gaseous AsS⁺, singlet, cation of: arsenic monosulfide by ωB97X-D3(BJ) => distance between As and S 1.918 angstrom
low-density a-InGaZnO4 model with ρ = 5.53 g·cm⁻³, O atom (bonded to 3 In and 1 Zn; 3.71 Å from the defect) at interstitial H (charge -1; as H on metal; nearest metals In at 1.8 Å, In at 2.1 Å, Zn at 2.9 Å, In at 3.4 Å and In at 3.5 Å) by r²SCAN (remark: not checked against measurements; a learned potential made the glass; usually not the lowest form at this charge; without the cell's charged background, about 0.2 eV higher per unit of positive charge; with the core hole its sign may differ) => initial-state O 1s core-level binding energy shift relative to the O average in the defect-free film -0.45 eV, initial-state chemical shift of the O 1s XPS binding energy from the same atom's defect-free value -0.09 eV
O vacancy near the interface of monoclinic ZrO2(001) on amorphous SiO2, d = 0.6 Å from interface 1 into a-SiO2, first shell 1 Si / 1 Zr by TASK (remark: one site in one model; the same calculation in HSE06 missed its lab check) => ε(+2/0) − E_VBM (monoclinic ZrO2) 3.72 eV, ε(0/-1) − E_VBM (monoclinic ZrO2) 4.73 eV
amorphous In-Ga-Zn oxide (In:Ga:Zn = 2:1:2), O atom (bonded to 2 In, 1 Ga and 1 Zn; 3.54 Å from the defect) at an O vacancy holding two H (charge +2; as one H on metal and a hydroxyl; the missing O was bonded to 2 In and 2 Zn; nearest metals In at 2.2 Å, In at 2.6 Å, Zn at 2.7 Å, Zn at 3.0 Å and In at 3.8 Å) by r²SCAN (remark: not checked against measurements; a learned potential made the glass; the structure isn't a minimum in HSE06; without the cell's charged background, about 0.2 eV higher per unit of positive charge; with the core hole its sign may differ) => initial-state O 1s core-level binding energy shift relative to the O average in the defect-free film 0.17 eV, initial-state chemical shift of the O 1s XPS binding energy from the same atom's defect-free value -0.08 eV
H-loss channel forming SiHF2⁻ in DEA to gaseous SiH2F2 by r2SCAN-D4//ωB97X-D3(BJ) (remark: not checked against measurements) => thermodynamic threshold energy at 0 K 2.36 eV
bcc W(110) / 7 atomic planes of N-terminated rock-salt TiN(111) / bcc Mo(110) junction, stack given from the bottom up, 10/9/10 in-plane cell matching, maximum strain 1.1%, parallel close-packed rows by LAK + Landauer transport (remark: the same calculation in r2SCAN missed its lab check on sharp joins of pure metals; an idealized interface) => specific resistance 2.69 fΩ m², average reflection probability R for electrons incident from the lower W side 63.7 %, mean electron reflectance for downward incidence from the upper Mo 76.4 %, Landauer conductance divided by cross-sectional area 0.2601 ×10¹⁵ S/m²
monolayer of MoS2, one impact of a neutral 35 eV Ar atom, incident along the normal, aimed at a point 0.1 Å from the middle of the widest gap between the top atoms, on a line that passes 1.73 Å from S at the top and 1.87 Å from S at the top, slab at 0 K, at the moment of the greatest force on the projectile by r²SCAN (remark: not checked against measurements; one trajectory, not a mean) => E_pot − E_pot(slab at rest, projectile at ∞) 11.91 eV
Ti on Hf's site in a stack of monoclinic HfO2(010) between Mo(110) electrodes with 5.6 more O per nm², 3.2 Å from the electrode's outer plane at interface 1, in the monoclinic HfO2, at a site bonded to 7 O, 9.4×10¹³ per cm² by HSE (remark: one site in one model; only its sign was checked against measurements) => ΔSBH for electrons (positive = increase in effective work function) 0.04 eV
substitutional O on the N site at the 180° domain wall lying in the (10-10) plane of wurtzite AlN, +4% in-plane (0001) biaxial strain, zigzag inversion domain wall IDB*, charge +1, wall coverage of one defect per 94 Å² by HSE06 on r2SCAN+rVV10 geometries (remark: not checked against measurements; uncorrected for its images' field, which can attract the wall) => binding energy of the defect to the domain wall, positive for attraction 0.101 eV, absolute energy difference between the two domains 0.000 eV
wurtzite-type Al0.67Sc0.33N with gallium substituted on 16.7% of the cation sites, +1% biaxially strained (0001) film, disorder represented by a single Al24Sc16Ga8N48 SQS, concerted polarization flip through the flat-layered hexagonal structure by GGA-PBEsol (remark: not checked against measurements) => ΔEsw (switching barrier) 172.2 meV per formula unit, ΔE between final and initial polarization states, E_final − E_initial, with dopants kept on their original sites 2.3 meV per formula unit
Zr in P63/mmc, No. 194, one nitrogen atom captured by a single vacancy, vacancies in thermal equilibrium, NH3 and H2 partial pressures of 1 bar each, neglecting compound formation by PBEsol on rescaled r2SCAN geometries (remark: not checked against measurements; a site further from the vacancy may bind it more; beyond the dilute limit, so only a formal value) => log10 of the nitrogen solubility (atoms per host atom) at 100 °C 7.8, log10 of the nitrogen solubility (atoms per host atom) at 400 °C 5.3, log10 of the nitrogen solubility (atoms per host atom) at 800 °C 4.3
amorphous SiO2 with 4.1 OH per nm², reaction O-[C4H12NSi]* + HfCl4 → O-HfCl3* + [C4H12NSi]Cl at a full inhibitor layer of bis(dimethylamino)dimethylsilane (bound by SiMe2(NMe2)2 + H* → SiC4H12N* + C2H7N; 2.1 per nm²), less one molecule per cell,, 1.45 nm² cell by r2SCAN+rVV10 (remark: one patch of a glass that a learned potential made; the reference layer relaxed to a lower form; the slab has a lower form) => Si–Cl distance of the forming or breaking bond in the activated complex 2.71 angstrom, Hf–O distance of the forming or breaking bond in the activated complex 2.09 angstrom, Si–O distance of the forming or breaking bond in the activated complex 2.35 angstrom, Hf–Cl distance of the forming or breaking bond in the activated complex 2.55 angstrom
polar o-HfO2 with 6.25% of the cations replaced by Ba and 3.12% of the O sites left vacant as compensation, biaxially strained (0%) (001) film, one Hf30Ba2O62 special quasi-random supercell, monodomain state, direction 1 the long axis and direction 3 the polar axis, with P measured from fluorite by r²SCAN (remark: not checked against measurements) => piezoelectric strain coefficient d33,f of a clamped thin film, normal to the film plane -3.94 pm/V
intermediate of the gas-phase ligand exchange TiBr4 + Al(N(CH3)2)3 → Ti(N(CH3)2)Br3 + Al(N(CH3)2)2Br, in the singlet state, with the new bonds and those yet to be cleaved by ωB97M-V//ωB97X-D3(BJ) (remark: not checked against measurements) => enthalpy minus the summed enthalpies of the isolated reactants, all at 298 K -117.3 kJ/mol
the aqueous cleavage of the Si-N bond of SiH(NH2)2-NHSiH3 (a cluster model of hydrogen-rich nitride or polysilazane) by HF with H3O⁺, 3 further explicit waters, etchant at 1 mol/L, its parts already together, an alternative to the lowest path found, associative path by ωB97M-V/C-PCM//B3LYP-D4 (remark: this method missed its lab check; ωB97M-V's Si-N barriers are far below those from measured etch rates) => Δ‡G at 25 °C (greatest increase from the reactants or any preceding local minimum) 33.5 kJ/mol
rutile TiO2 with 2 Ga for Ti and 2 Ta for Ti in 8 formula units, lowest arrangement found, stress-free, space group Cm, the ideal rutile cell's axes a ≤ b by GGA-PBEsol (remark: the same calculation in PBEsol on the r2SCAN+rVV10 structure missed its lab check) => ε∞ along a 5.95, ε^∞_bb 5.95, electronic (ion-clamped) permittivity along c 6.76
amorphous HfO2 on amorphous In3GaZn2O8, N on O's site with added H (charge 0; 2.4 Å into the amorphous In3GaZn2O8 from the interface; nearest its centre are H at 0.5 Å, N at 0.5 Å and Zn at 2.1 Å) in a stack by PBEsol on HSE06 geometries (remark: atoms' shifts narrowly missed their lab check; one small model of the interface; a lower structure may be missing) => defect-induced Zn 2p core-level binding-energy shift without final-state effects, for an individual atom 3.7 Å from the defect centre 0.12 eV, defect-induced Ga 2p core-level binding-energy shift without final-state effects, for an individual atom 4.0 Å from the defect centre 0.01 eV, defect-induced O 1s core-level binding-energy shift without final-state effects, for an individual atom 4.0 Å from the defect centre 0.01 eV
the reaction Cu(dmap)* → Cu(CH3N(CH3)CH2CH(CH2)O)* + H* on Al-terminated θ-CuAl2(001), dmap: 1-dimethylamino-2-propoxide by r2SCAN+rVV10//rev-vdW-DF2 (remark: this method puts whole depositions too far uphill) => reaction energy with each species adsorbed separately 0.29 eV
amorphous In-Ga-Zn-O (In:Ga:Zn = 1:1:4), O atom (neighbours Ga at 1.85 Å (which has 4 O), Ga at 1.85 Å (3 O), Zn at 1.98 Å (5 O); 3.0 Å from the defect) at an O vacancy (charge +1; the missing O was bonded to 1 Ga and 2 Zn; nearest metals Ga at 1.8 Å, Zn at 2.0 Å, Zn at 2.3 Å, Zn at 3.1 Å and Zn at 3.1 Å) by LAK on r2SCAN geometries (remark: a learned potential made the glass; this form is never the stable one in HSE06) => s-orbital spin population in the atom's PAW sphere 0.005 electrons, p-electron spin moment of the atom within its PAW sphere 0.047 electrons
amorphous In-Ga-Zn-O (In:Ga:Zn = 5:1:3), O atom (bonded to 2 In, 1 Ga and 1 Zn at 1.90 to 2.30 Å), melt-quench model no. 3, without defects by r²SCAN (remark: such values missed their lab check; a learned potential made the glass) => ¹⁷O quadrupole coupling constant (C_Q) 2.07 MHz, EFG asymmetry parameter η 0.79
Ru(CH3)Cp adsorbed on Ru(0001) by r2SCAN+rVV10//rev-vdW-DF2 (remark: the same calculation in rev-vdW-DF2 missed its lab check) => formation energy (reference species: Ru(s), CH4(g), H2(g)) 5.84 eV
intermediate of the gas-phase reaction Zr(N(CH3)2)4 + cyclo[NHSiH2NHSiH2] → Zr(NHSiH2NHSiH2N(CH3)2)(N(CH3)2)3, singlet, with both the old and the new bonds; second reactant: a molecular model of a silazane ring of two Si; surface modeled: silicon nitride by r2SCAN-D4//ωB97X-D3(BJ) (remark: not checked against measurements; a structure keeps a stray imaginary mode) => enthalpy minus the summed enthalpies of the isolated reactants, all at 298 K -69.3 kJ/mol
amorphous In-Ga-Zn oxide (In:Ga:Zn = 4:2:3), O atom (neighbours Ga at 1.88 Å (which has 4 O), In at 2.05 Å (5 O), In at 2.06 Å (5 O); 2.43 Å from the defect) at an O vacancy (charge 0; the missing O was bonded to 3 In and 1 Zn; nearest metals Zn at 1.8 Å, In at 2.1 Å, In at 2.6 Å, In at 2.7 Å and Ga at 3.1 Å) by LAK on r2SCAN geometries (remark: such values missed their lab check; a learned potential made the glass) => ¹⁷O quadrupole coupling constant (C_Q) 4.71 MHz, EFG asymmetry parameter η 0.15
reaction H2O2 + GeH2(GeH3)2 → GeH(OOH)(GeH3)2 + H2 in aqueous solution, purely implicit solvation in pure water, undissociated molecules at 1 M by PBE0-D3(BJ)/SMD//B3LYP-D4 (remark: checked against only a few measurements) => Gibbs free energy of reaction at 25 °C 17.4 kJ/mol
short-circuited Mo(110)/Hf0.5Zr0.5O2(001)/Mo(110) capacitor with a polar Pca2_1 film, 8 cation planes thick, ordered alloy, bcc Mo strained to fit the film, abrupt single-domain model, polarization counted from cubic fluorite, with 1/2 O added and 1/2 H added for each outermost cation at its top interface, polarized away from the top interface by r2SCAN+rVV10 (remark: not checked against measurements) => out-of-plane electric field E_film (negative if opposed to the polarization P) -2.3 MV/cm
diffusion of an interstitial Al atom along the Σ5[001](310) symmetric tilt GB in NiAl (CsCl structure) by r²SCAN (remark: not checked against measurements; the defect's lowest form includes an antisite, and might come apart) => E_segr vs the same defect in bulk NiAl (<0 = bound) -4.53 eV
cyclo[CH2CH2CH2CH2CH] adsorbed on Al/Ir-terminated IrAl(110) by rev-vdW-DF2 => net Bader charge of the adsorbate -0.19 e, ΔΦ_ads at an area of 1.02 nm² per adsorbate -0.40 eV, highest harmonic wavenumber of the adsorbate 3007 cm-1
monoclinic Pt3Si by RPBE//rev-vdW-DF2 => enthalpy of formation at 298 K (harmonic approximation) -0.506 eV/atom
otherwise bare Si(001)-2×1 surface with rebonded SB-type steps, reaction SiH2Cl* → SiH2* + Cl* (decomposition of an adsorbed fragment; the group's Cl moves to a surface Si atom that is three or more bonds from its site, and its Si atom bonds to a surface Si atom that is bonded to its site) at two neighbouring rebonded atoms at a step's foot (Si-SiH2Cl and Si-Cl), 4.73 nm² surface cell by transition-state theory on r2SCAN+rVV10 (remark: this method missed its lab check on barriers; a bare dimer is flat rather than buckled in some state; its electronic state is in doubt; the steps were kept buckled, though a level form with spins is lower in some methods) => log₁₀ of the first-order rate constant for barrier crossing at 400 °C, in s⁻¹ 6.4, log₁₀ of the first-order rate constant for barrier crossing at 600 °C, in s⁻¹ 7.9, log₁₀ of the first-order rate constant for barrier crossing at 800 °C, in s⁻¹ 8.9, log₁₀ of the first-order rate constant for barrier crossing at 1000 °C, in s⁻¹ 9.5
HBr adsorbed on the clean m-ZrO2(-111) surface, molecular adsorption, coverage 0.75 nm⁻² by RPA+rSE@PBEsol//r2SCAN+rVV10 (remark: not checked against measurements; at best metastable, as a reacted form is lower in r2SCAN+rVV10) => ΔE_ads (negative means binding) -0.49 eV
gas-phase H + NiCl2 abstraction product complex before dissociation into NiCl and HCl, S = 1/2 by r2SCAN-D4//ωB97X-D3(BJ) (remark: not checked against measurements) => enthalpy minus the summed enthalpies of the isolated reactants, all at 298 K -128.2 kJ/mol
Ru4Si3 in Pnma, No. 62 by rev-vdW-DF2 => formation energy -0.49 eV/atom